Calculations on neutral V_Mg (site 2 of 2) in AlAg12Mg3 [P4/mmm] (32-atom supercell) with PBEsol yield an average DOS within approximately ±0.4 eV of the Fermi level of 0.289 states/eV per atom.

Calculations on CuIrHfSc [F-43m] with PBEsol yield an average DOS within approximately ±0.4 eV of the Fermi level of 0.676 states/eV per atom.

Calculations on Na_Ti in Pd2Ti [I4/mmm] (on 1 of 9 sublattice sites) with optB88-vdW yield an average DOS within approximately ±0.4 eV of the Fermi level of 0.665 states/eV per atom.

With HSE06, we obtain for Ir_Au (next to 10 Au and 2 Sn) in zeta′-SnAu5 (on 1 of 20 sublattice sites) (remark: doubtful) an average DOS within approximately ±0.4 eV of the Fermi level of 0.292 states/eV per atom.

With r2SCAN+D3(BJ), we obtain for Cu4Ca2GeAs3 [P-4m2] an average DOS within approximately ±0.4 eV of the Fermi level of 0.264 states/eV per atom.

Calculations on As_Sb in LaYSbBi [R3m] (on 1 of 7 sublattice sites) with N12 yield an average DOS within approximately ±0.4 eV of the Fermi level of 0.254 states/eV per atom.

With r2SCAN, we obtain for In2AuCa [Cmcm] an average DOS within approximately ±0.4 eV of the Fermi level of 0.303 states/eV per atom.

With r2SCAN+rVV10, we obtain for Co7MnIr4W4 [Pm] (intermediate pair) an average DOS within approximately ±0.4 eV of the Fermi level of 0.600 states/eV per atom, a spin polarisation in the vicinity of the Fermi level of -3.55 %, a total magnetization of the cell of 18.3 μB and a largest local spin magnetic moment μ_spin of 3.217 μB.

Calculations on vanadium on the manganese site in Cu2Sb-type AlMnGe (on 1 of 8 sublattice sites) with MS-PBEl yield an average DOS within approximately ±0.4 eV of the Fermi level of 0.282 states/eV per atom, a spin polarisation in the vicinity of the Fermi level of 17.65 %, a total magnetization of the cell of 16.57 μB and a largest local spin magnetic moment μ_spin of 2.390 μB.

Calculations on Ta4CN [C2/m] with HSE06 yield an average DOS within approximately ±0.4 eV of the Fermi level of 0.317 states/eV per atom.

Calculations on neutral V_Ge (site 8 of 8) in ordered Sn0.2Ge0.8 [Cm] (30-atom supercell) with r2SCAN yield an average DOS within approximately ±0.4 eV of the Fermi level of 0.208 states/eV per atom.

With r2SCAN+rVV10+SOC, we obtain for Ta_Ca in Sn2Rh3Ca [P6mm] (on 1 of 6 sublattice sites) an average DOS within approximately ±0.4 eV of the Fermi level of 0.463 states/eV per atom.

Calculations on L21 AlMn2Ti with LDA yield an average DOS within approximately ±0.4 eV of the Fermi level of 0.877 states/eV per atom, a spin polarisation in the vicinity of the Fermi level of -68.75 % and a largest local spin magnetic moment μ_spin of 1.672 μB.

With r2SCAN, we obtain for Ca_In in InTe [Fm-3m] (on 1 of 16 sublattice sites) an average DOS within approximately ±0.4 eV of the Fermi level of 0.423 states/eV per atom.

Calculations on neutral Rh_Mn in Rh2MnTi [P4/mmm] (32-atom supercell) with r2SCAN yield an average DOS within approximately ±0.4 eV of the Fermi level of 0.386 states/eV per atom, a spin polarisation in the vicinity of the Fermi level of -9.41 %, a total magnetization of the cell of 37.48 μB and a largest local spin magnetic moment μ_spin of 4.156 μB.

Calculations on La6RuIr2Rh [R3] with PBEsol yield an average DOS within approximately ±0.4 eV of the Fermi level of 0.567 states/eV per atom.

Calculations on neutral V_N (next to 4 Nb and 2 Ti) in NbTi2CN2 [I4mm] (54-atom supercell) with r2SCAN yield an average DOS within approximately ±0.4 eV of the Fermi level of 0.350 states/eV per atom.

With EV93, we obtain for Ta_Hf (site 2 of 3) in Hf3S4Te2 [P3m1] (on 1 of 12 sublattice sites) an average DOS within approximately ±0.4 eV of the Fermi level of 0.275 states/eV per atom.

Calculations on Pt_Ni in CuAg2NiO4 [P2/m] (on 1 of 4 sublattice sites) with r2SCAN (remark: doubtful: the cell isn't fully relaxed) yield an average DOS within approximately ±0.4 eV of the Fermi level of 0.267 states/eV per atom, a spin polarisation in the vicinity of the Fermi level of -4.65 %, a total magnetization of the cell of 10.58 μB and a largest local spin magnetic moment μ_spin of 1.429 μB.

With r2SCAN+SOC, we obtain for Ca_Ir in Ir3Mo [P63/mmc] (on 1 of 18 sublattice sites) an average DOS within approximately ±0.4 eV of the Fermi level of 0.667 states/eV per atom.

Calculations on neutral V_P in PtK4P2 [R-3m] (28-atom supercell) with HISS yield an average DOS within approximately ±0.4 eV of the Fermi level of 0.488 states/eV per atom.

Calculations on HfTiZr2Co2Si4 [C222] with PBEsol (remark: doubtful: it relaxed to a cell whose proportions differ from the given one's by over 8%) yield an average DOS within approximately ±0.4 eV of the Fermi level of 0.833 states/eV per atom, a spin polarisation in the vicinity of the Fermi level of 13.68 %, a G_VRH of 47.07 GPa, a polycrystalline Young's modulus (Hill) of 128.1 GPa, a highest Gamma-point phonon wavenumber of the calculated cell of 513.2 1/cm and a largest local spin magnetic moment μ_spin of 0.710 μB.

Calculations on Ir_Co (site 2 of 2) in Pd5Co3 [P4/mmm] (8.33% Ir-doped) with r2SCAN yield an average DOS within approximately ±0.4 eV of the Fermi level of 0.805 states/eV per atom, a spin polarisation in the vicinity of the Fermi level of -53.66 %, a total magnetization of the cell of 29.8 μB and a largest local spin magnetic moment μ_spin of 2.233 μB.

Calculations on Ga substituting for Al in Zr5Cu2Al [C2/m] (1 in 4) with r2SCAN yield an average DOS within approximately ±0.4 eV of the Fermi level of 0.815 states/eV per atom.